First-principles data

## CuCdO2 in C2/m, temperature: 300
Boltzmann equation in r2SCAN+U results
mean width of the phonons, as a share of their frequency, at 300 K by the Boltzmann equation in r2SCAN+U: 2.30 %
share of the lattice thermal conductivity that is tunnelling between modes at 300 K by the Boltzmann equation in r2SCAN+U: 2.00 %